Simulation summary

## an isolated pair of neutral Nb and Lu atoms, lowest electronic state found, relative to the separate atoms
scalar-relativistic LDA results
remark: not checked against measurements
V(r = 0.35 Å): 9770.4 eV
V(r = 0.4 Å): 6687.3 eV
V(r = 0.45 Å): 4698.1 eV
V(r = 0.5 Å): 3321.1 eV
V(r = 0.6 Å): 1724.8 eV
V(r = 0.7 Å): 971.0 eV

## WCl6 adsorbed on a free monolayer of MoS2, coverage 0.72 per nm², intact
HSE06-D3//r²SCAN+rVV10 results
remark: not checked against measurements
E_slab+ads − E_slab − E_ads,free: -0.84 eV

## amorphous In-Ga-Zn-O (In:Ga:Zn = 5:1:6), In atom (bonded to 5 O; 3.93 Å from the defect) at an O vacancy holding two H (charge 0; as two H on metals; the missing O was bonded to 3 In; nearest metals In at 2.0 Å, In at 2.4 Å, In at 2.5 Å, In at 2.6 Å and In at 3.1 Å)
r2SCAN results
remark: such values missed their lab check, which had only other elements; a learned potential made the glass; includes a lasting rearrangement of the glass
¹¹⁵In NMR quadrupolar coupling parameter C_Q: -83 MHz
quadrupole asymmetry parameter η: 0.79

## pair of neutral In and Ir atoms in vacuum, lowest-energy state found, classical scattering from the repulsive branch, as a function of c.m. collision energy
scalar-relativistic LDA results
remark: not checked against measurements
MTCS at 100 eV: 5.44 Å²
MTCS at 300 eV: 3.61 Å²
MTCS at 1000 eV: 2.10 Å²
MTCS at 3000 eV: 1.19 Å²

## gaseous trifluoroacetylacetone (enol) (Htfac), C atom (bonded to H and 2 C), single molecule in vacuum
HSE06 ΔSCF on r²SCAN+rVV10 geometries results
C 1s photoelectron peak position on a vacuum-referenced binding-energy scale calibrated with one experimental line: 290.95 eV
C 1s XPS peak shift in binding energy, referenced to C with 4 bonded H neighbours in CH4 vapour: 0.11 eV

## amorphous In-Ga-Zn-O (In:Ga:Zn = 4:1:1), O atom (bonded to 2 In and 1 Zn; 3.87 Å from the defect) at an O vacancy (charge 0; the missing O was bonded to 2 In, 1 Ga and 1 Zn; nearest metals Ga at 1.3 Å, In at 2.0 Å, In at 2.4 Å, Zn at 2.5 Å and In at 3.5 Å)
r2SCAN results
remark: not checked against measurements; a learned potential made the glass; with the core hole its sign may differ
ΔEB(O 1s, initial state) with respect to the pristine-film O average: -0.09 eV
defect-induced initial-state shift in the O 1s binding energy of the same atom: -0.19 eV

## SiO2 on Si3N4, Si atom (bonded to 4 N at 1.68 to 1.82 Å; 3.1 Å from the defect's centre; 6.9 Å into the amorphous Si3N4 from the interface) at an N vacancy (charge -1; 4.6 Å into the amorphous Si3N4 from the interface) in a stack
r²SCAN ΔSCF on HSE06 geometries results
remark: atoms' shifts narrowly missed their lab check; one small model of the interface; the frozen core made Si's shifts 12% too large in test molecules
Si 2p BE shift (reference: mean peak position inside the amorphous Si3N4, defect absent): -0.05 eV

## reduced-density amorphous InGaZnO4 (ρ = 5.24 g cm⁻³), O atom (bonded to 3 Ga; 3.20 Å from the defect) at an O vacancy (charge +2; the missing O was bonded to 1 In, 1 Ga and 1 Zn; nearest metals In at 2.6 Å, Zn at 2.9 Å and Zn at 3.4 Å)
r2SCAN results
remark: such values missed their lab check; a learned potential made the glass; includes a lasting rearrangement of the glass
¹⁷O quadrupole coupling C_Q (eQV_zz/h): 4.14 MHz
quadrupole asymmetry parameter η: 0.59